Computed values

r2SCAN+rVV10 gives the etch step *Ti + *OH + HBr(g) → *Ti-Br + H2O(g) (HBr turning OH into H2O; once the site has reacted with 1 HBr) on bare anatase TiO2(001) (1.28 nm² cell) (remark: not checked against measurements; a barrierless path may exist; a higher saddle may lie on the way; no saddle was found; the surface is metastable, as it has a lower form) an activation barrier (from the start of the path) of 1.10 eV. PBE0-D3(BJ) on r2SCAN+rVV10 geometries gives the reaction Na-O + H2 → Na-H + H-O of one molecule with one Na-O bond in vitreous Na2Si2O5 (arithmetic mean across 2 typical bonds) (remark: the same calculation in r2SCAN+rVV10 missed its lab check on reaction energies; a learned potential made the glass; the search is unsure in glasses with a metal; many such bonds gave no path; at some sites the attacked bond doesn't fully break; at some sites it includes a lasting rearrangement of the glass) a reaction energy (from the free gas and the empty glass, negative if favourable) of 1.45 eV. TASK predicts that C on Hf's site near the interface of amorphous HfO2 on amorphous InGaZn4O7 (1.2 Å into the amorphous HfO2 from interface 1, at a site bonded to 5 O) (remark: one site in one model; includes a wider rearrangement of the stack; involves a charge at which the stack's own anions bond to each other; the same calculation in HSE06 missed its lab check) has a transition level above valence band of amorphous InGaZn4O7 (+2/0) of 0.50 eV. harmonic transition-state theory on r2SCAN+rVV10//rev-vdW-DF2 gives the reaction NH3* → NH2* + H* on Ir(211) precovered with 9.1 NH per nm² (1.09 nm² cell) (remark: the same calculation in rev-vdW-DF2 missed its lab check on clean surfaces' barriers; the layer rearranges into a higher form than its reference, and a lower one may exist) a log10 of the backward rate constant in s⁻¹ (300 °C, per site at unit coverages) of 3.4. DFT-HSE06 predicts that Hf on Si's site near the interface of monoclinic HfO2(001) on amorphous SiO2 (1.6 Å into the amorphous SiO2 from interface 2, at a site bonded to 4 O) (remark: one site in one model; includes a wider rearrangement of the stack; this method missed its lab check) has a transition level above valence band of monoclinic HfO2 (0/-1) of 5.67 eV, a transition level below conduction band of monoclinic HfO2 (0/-1) of 0.02 eV, a transition level above valence band of amorphous SiO2 (0/-1) of 6.28 eV and a transition level below conduction band of amorphous SiO2 (0/-1) of 1.20 eV. ωB97M-V/C-PCM//B3LYP-D4 gives the aqueous cleavage of the Ge-O bond of Ge(OGeH3)2(OH)-OGeH3 (a cluster model of GeO2) by H3PO4 (3 further explicit waters, etchant at 1 mol/L, associative path) (remark: this method missed its lab check) a Gibbs energy of the product complex relative to the separated reactants (25 °C) of 17.2 kJ/mol. DFT-r2SCAN predicts that magnesium substituted for titanium at the (113) twin boundary in C54-structured TiSi2 (one solute atom per 0.72 nm², substituted for Ti lying 2.0 Å from the boundary plane, a and c taken as the shortest and longest axes) (remark: not checked against measurements) has a segregation energy from a substitutional site in bulk TiSi2 (negative if bound) of -0.51 eV. r2SCAN-D4//ωB97X-D3(BJ) predicts that the reaction of WO2Cl2 with CH3SH to form WO2(CH3S)Cl and HCl in the gas phase (remark: the same calculation in ωB97M-V missed its lab check on transition metals' reaction enthalpies) has a reaction enthalpy at 298 K of 20.6 kJ/mol. r2SCAN-D4/SMD//B3LYP-D4 gives the Si-Si bond of SiH2-Si on an edge of an H-terminated ten-atom silicon cluster (a (100) surface model), oxidized by H2O2 in the presence of HF in water (1 mol dm⁻³ preassociated etchant, 3 further water molecules treated explicitly, oxidation in one elementary step) (remark: this method missed its lab check; the change with temperature is unreliable) a log10 of the Eyring rate per bond in s⁻¹ (80 °C, 1 mol/L of preassociated etchant) of -1.0. r2SCAN+rVV10 predicts that NO adsorbed on fluorinated bixbyite In2O3(111) with 3.4 bridging F per nm² (intact molecule, surface coverage 0.56 nm^-2) (remark: not checked against measurements; a self-trapped state could be lower; the gap nearly closes, so it's sensitive to the cell and method; a bond of the surface opens) has an adsorption energy (negative if bound) of -0.39 eV. r2SCAN+rVV10 predicts that polar orthorhombic HfO2 (space group 29) with cation-site Sc at 12.5% and compensating O vacancies on 3.12% of the O sublattice (biaxially strained (0%) (001) film, single Hf28Sc4O62 SQS, coherent polarization reversal through the tetragonal structure) (remark: the tetragonal structure is distorted) has a volume per cation site (at the transition state) of 33.05 Å³ and a theoretical band gap (at the transition state) of 4.64 eV. HSE06-D3(BJ)//r2SCAN+rVV10 gives the etch step (*O)2SiF2 + HF(g) + NH3(g) → (*O)SiF3 + *OH + NH3(g) (HF breaking the Si-O back bond, with NH3 as the proton's relay; once the site has reacted with 1 HF) on amorphous SiO2 with a surface F coverage of 4.1 nm⁻² (attack on the 1.60 Å bond of the Si with pre-reaction bonds to F (1.56, 1.57 Å) and O (1.60, 1.60 Å), in a cell of 1.45 nm²) (remark: not checked against measurements; one patch of a glass that a learned potential made; one site of one small amorphous model; the surface is metastable, as it has a lower form) a co-adsorption energy of both molecules before reaction (negative if bound) of -1.11 eV, a reaction energy (from the separated reactants to the separated products) of -0.60 eV, a reaction energy (from the separated reactants to the adsorbed products, before desorption) of -1.21 eV and a desorption energy of the gaseous product of 0.61 eV. r2SCAN+rVV10 on r2SCAN geometries gives (101) cleavage of V-Al compound VAl3 [I4/mmm, No. 139] (D0₂₂, cleaved between planes 0.85 Å apart, Al-terminated on both sides) (remark: not checked against measurements; r2SCAN probably overstates the clean faces' magnetism) a relaxed work of separation (both faces together, in the 1×1 cell) of 4.59 J/m², a rigid work of separation (both faces together, unrelaxed) of 4.65 J/m² and a peak traction (in rigid separation, estimated at r2SCAN's peak opening) of 28.0 GPa. RPBE gives interstitial N at the (114)[1-10] symmetric tilt grain boundary in C11b MoSi2 (one solute atom per 0.81 nm²) (remark: not checked against measurements; the fracture surfaces are metastable) a Rice-Wang change in the work of separation per solute atom (negative if embrittling) (solute left where the cleavage finds it) of -1.69 eV. rev-vdW-DF2//r2SCAN+rVV10 gives the reaction MoCl5 → MoCl4* + Cl* (dissociative adsorption) on bare Ni(111) (0.83 nm² cell) (remark: r2SCAN+rVV10 missed its lab check on barriers) an activation barrier (from the adsorbed state) of 0.12 eV, a transition-state energy (relative to the separated reactants) of -3.62 eV and a reverse barrier of 0.19 eV. ωB97M-V/C-PCM//B3LYP-D4 gives the aqueous Si(OH)3-CH2Si(OH)3 + H3O⁺ acid hydrolysis reaction (Si–C cleavage, cluster model of SiC or SiCO) (dissociative mechanism, 3 additional explicit waters, etchant concentration 1 mol/L) (remark: this method missed its lab check; probably too high, as the hydronium must stay beside the bond) a Gibbs energy of the reactant complex relative to the separated reactants (25 °C) of 32.5 kJ/mol, a Gibbs energy of the first transition state relative to the separated reactants (H transfer, 25 °C) of 166.7 kJ/mol, a Gibbs energy of the first intermediate relative to the separated reactants (with the bond whole, 25 °C) of 135.2 kJ/mol, a Gibbs energy of the second transition state relative to the separated reactants (Si-C breaks and H transfer, 25 °C) of 152.0 kJ/mol, a Gibbs energy of the second intermediate relative to the separated reactants (with the bond broken and nothing in its place, 25 °C) of 133.3 kJ/mol and a Gibbs energy of the product complex relative to the separated reactants (25 °C) of -50.1 kJ/mol.